First-principles data

Within DFT-HSE06, an interstitial zinc atom in low quartz (silicon dioxide) (lowest-energy structure on the migration pathway) (remark: a rival form or path lies close; not checked against measurements) is found to have a relaxation volume in charge state 0 of 26.0 Å³.
A substitutional hafnium impurity at the tin site in cassiterite (stannic oxide) (energetically preferred configuration in each charge state) was studied in DD-r2SCAN (remark: not checked against measurements), where its relaxation volume in charge state 0 equals 2.2 Å³, its slope of the defect formation energy versus biaxial strain in the (001) plane (tensile positive) for charge state 0 equals -35 meV/% and its strain coefficient of the formation energy for uniaxial stress along [100], tension positive, charge state q = 0 equals -7 meV/%.
Within DFT-r2SCAN, Cr on Ta's site in Ta (space group Im-3m) (remark: it's magnetic in only some functionals) is found to have an Ω<sub>rel</sub> (supercell size: 216 sites) of -4.3 Å³, a shortest defect–Ta distance of 2.83 Å, a Bader charge of the Cr defect atom of -0.07 e and a m<sub>loc</sub>(Cr defect), sign relative to the total moment of the cell of 2.43 μB.
A substitutional silicon impurity at the zirconium site in zirconium trialuminide (Al<sub>3</sub>Zr) (space group I4/mmm) (Strukturbericht D0_23) was studied in DFT-r2SCAN, where its Ω<sub>rel</sub> (supercell size: 200 sites) equals -1.5 Å³, its shortest defect–Al distance equals 2.68 Å, its Δr(Si), displacement of the defect atom from the site centre equals 0.55 Å and its Bader charge of the Si defect atom equals -1.74 e.
Within DD-r2SCAN, a substitutional cobalt impurity at the indium site in c-indium sesquioxide (energetically preferred configuration in each charge state) (remark: not checked against measurements) is found to have a trace of the relaxation volume tensor for q = +1, E<sub>F</sub> at the VBM of -11.6 Å³ and a relaxation volume at charge +1, Fermi level at the bottom of the conduction band of -5.9 Å³.
A zinc-on-gallium antisite adjacent to an interstitial hydrogen atom in IGZO (InGaZnO<sub>4</sub>) (space group P2/m) (ordered cations, ground-state configuration in each charge state) was studied in HSEsol (remark: not checked against measurements), where its relaxation volume in charge state 0 equals 6.2 Å³, its slope of the defect formation energy versus biaxial strain in the (001) plane (tensile positive) for charge state 0 equals -3 meV/% and its strain coefficient of the formation energy for uniaxial stress along [100], tension positive, charge state q = 0 equals -6 meV/%.
Within DFT-r2SCAN, a substitutional germanium impurity at the zirconium site adjacent to the zirconium vacancy in baddeleyite (zirconium oxide) (lowest-energy structure on the migration pathway) (remark: a rival form or path lies close; an unsure charge correction; not checked against measurements) is found to have a trace of the relaxation volume tensor for q = -4, E<sub>F</sub> at the VBM of 12.4 Å³ and a relaxation volume at charge -4, Fermi level at the bottom of the conduction band of 12.0 Å³.
Within DFT-HSE06, a substitutional arsenic impurity at the zinc site in zincite (zinc(II) oxide) (energetically preferred configuration in each charge state) (remark: not checked against measurements) is found to have a trace of the relaxation volume tensor for q = +3, E<sub>F</sub> at the VBM of 15.4 Å³, a relaxation volume at charge +3, Fermi level at the bottom of the conduction band of 23.2 Å³, a sensitivity of the defect formation energy to biaxial tensile strain in the (001) plane, charge state +3, electron chemical potential at the VBM of -197 meV/% and a linear coefficient of E<sub>f</sub>(ε) for uniaxial stress in the [100] direction, ε > 0 in tension, charge state +3, ε<sub>F</sub> at the VBM of -55 meV/%.
Pt_Ru at the ISF on the (111) plane in ruthenium metal (Ru) (space group Fm-3m) was studied in r2SCAN (VASP), where its V<sub>rel</sub> (far from the fault) equals 1.6 Å³.
A substitutional nitrogen impurity at the oxygen site adjacent to the oxygen vacancy in ferroelectric orthorhombic hafnium dioxide (lowest-energy structure on the migration pathway) was studied in DFT-HSE06 (remark: a rival form or path lies close; not checked against measurements), where its trace of the relaxation volume tensor for q = +1, E<sub>F</sub> at the VBM equals 1.3 Å³ and its relaxation volume at charge +1, Fermi level at the bottom of the conduction band equals 2.7 Å³.
Within DFT-r2SCAN, interstitial Hf in HfAl (space group Cmcm) (having pushed one Al off its site) (remark: may depend on the cell's size) is found to have an Ω<sub>rel</sub> (supercell size: 192 sites) of 29.2 Å³ and a shortest defect–Al distance of 2.76 Å.
A substitutional silicon impurity at the nitrogen site in rocksalt titanium mononitride (space group Fm-3m) was studied in RPBE (remark: not checked against measurements), where its relaxation volume equals 13.0 Å³, its dE_f/dε for biaxial strain in the (001) plane, tension positive equals -329 meV/% and its strain coefficient of the formation energy for uniaxial stress along [100], tension positive equals -134 meV/%.